* gas-phase reaction [GeH2]2 → 2 GeH2: a collision-limit estimate on ωB97M-V//PBE0-D3(BJ) (remark: not checked against measurements; unsure, as CCSD(T) disagrees) log10 of the upper-bound first-order rate constant (s⁻¹) in the high-pressure limit at 200 °C -0.1, log10 of the upper-bound first-order rate constant (s⁻¹) in the high-pressure limit at 300 °C 2.8, log10 of the upper-bound first-order rate constant (s⁻¹) in the high-pressure limit at 400 °C 4.9
* gas-phase reaction ZrBr2 → ZrBr + Br: a collision-limit estimate on r2SCAN-D4//PBE0-D3(BJ) (remark: not checked against measurements; a ground state's spin is unsure; spin-orbit coupling is treated only roughly) log10 of the upper-bound first-order rate constant (s⁻¹) in the high-pressure limit at 200 °C -34.0, log10 of the upper-bound first-order rate constant (s⁻¹) in the high-pressure limit at 300 °C -25.3, log10 of the upper-bound first-order rate constant (s⁻¹) in the high-pressure limit at 400 °C -19.2
* gas-phase reaction SeMe(NEtMe) → SeMe + NEtMe: a collision-limit estimate on CCSD(T)//PBE0-D3(BJ) (remark: not checked against measurements) log10 of the upper-bound first-order rate constant (s⁻¹) in the high-pressure limit at 200 °C -3.5, log10 of the upper-bound first-order rate constant (s⁻¹) in the high-pressure limit at 300 °C 0.4, log10 of the upper-bound first-order rate constant (s⁻¹) in the high-pressure limit at 400 °C 3.1
* gas-phase reaction BCl2Br → BClBr + Cl: a collision-limit estimate on ωB97M(2)//PBE0-D3(BJ) (remark: not checked against measurements) log10 of the upper-bound first-order rate constant (s⁻¹) in the high-pressure limit at 200 °C -37.4, log10 of the upper-bound first-order rate constant (s⁻¹) in the high-pressure limit at 300 °C -27.9, log10 of the upper-bound first-order rate constant (s⁻¹) in the high-pressure limit at 400 °C -21.2
* gas-phase reaction HfCl3(acac) → HfCl3 + acac, acac: acetylacetonato: a collision-limit estimate on PBE0-D3(BJ) (remark: not checked against measurements) log10 of the upper-bound first-order rate constant (s⁻¹) in the high-pressure limit at 200 °C -36.9, log10 of the upper-bound first-order rate constant (s⁻¹) in the high-pressure limit at 300 °C -27.0, log10 of the upper-bound first-order rate constant (s⁻¹) in the high-pressure limit at 400 °C -20.0
* gas-phase reaction CrI2 → CrI + I: a collision-limit estimate on r2SCAN-D4//PBE0-D3(BJ) (remark: not checked against measurements) log10 of the upper-bound first-order rate constant (s⁻¹) in the high-pressure limit at 200 °C -11.1, log10 of the upper-bound first-order rate constant (s⁻¹) in the high-pressure limit at 300 °C -6.5, log10 of the upper-bound first-order rate constant (s⁻¹) in the high-pressure limit at 400 °C -3.2
* gas-phase reaction [Sc(OEt)3]2 → 2 Sc(OEt)3: a collision-limit estimate on ωB97M-V//PBE0-D3(BJ) (remark: not checked against measurements) log10 of the upper-bound first-order rate constant (s⁻¹) in the high-pressure limit at 200 °C -6.6, log10 of the upper-bound first-order rate constant (s⁻¹) in the high-pressure limit at 300 °C -1.3, log10 of the upper-bound first-order rate constant (s⁻¹) in the high-pressure limit at 400 °C 2.3
* gas-phase reaction ReCp(CO)2(OH2) → ReCp(CO)2 + H2O: a collision-limit estimate on r2SCAN-D4//PBE0-D3(BJ) (remark: not checked against measurements) log10 of the upper-bound first-order rate constant (s⁻¹) in the high-pressure limit at 200 °C 6.3, log10 of the upper-bound first-order rate constant (s⁻¹) in the high-pressure limit at 300 °C 8.2, log10 of the upper-bound first-order rate constant (s⁻¹) in the high-pressure limit at 400 °C 9.5